Calculated properties

amorphous Si3N4 with 4.3 NH2 and 4.3 NH per nm², inhibitor layer of CF3C2H4SH (bound by CF3C2H4SH + NH2* → C3H4SF3* + NH3), 1.16 nm² cell, 0.9 molecules per nm² by r2SCAN+rVV10 (remark: one patch of a glass that a learned potential made; the slab has a lower form; this layer may not form) → average length of the S–Si bonds anchoring the molecules to the surface 2.18 angstrom, average Bader charge on each molecule's largest adsorbed fragment -0.75 e, change in the cell's dipole moment from the uninhibited surface (positive if its positive end points outward) -0.36 e Å
dimerized Si(100)-(2×1) slab bearing one OH per dimer along one side of the row and one H per dimer along the other, full inhibitor layer of butanethiol (bound by BuSH + OH* → C4H9S* + H2O), 1.18 nm² surface unit cell, packing density 3.4 molecules/nm² by r2SCAN+rVV10 (remark: this layer may not form) → average length of the S–Si bonds anchoring the molecules to the surface 2.14 angstrom, average Bader charge on each molecule's largest adsorbed fragment -0.67 e, change in the cell's dipole moment from the uninhibited surface (positive if its positive end points outward) 0.04 e Å